Simulation summary

| compound | system | functional | remark | solution energy E$_{sol}$ at the lowest-energy site (gas-phase reference, negative = bound, median over 5 simulation cells) [eV] |
|---|---|---|---|---|
| a-BN (sp²) | one Xe atom | PBE0-D3(BJ) on r2SCAN+rVV10 geometries | not checked against measurements; the glass is a bond-switching model | -0.14 |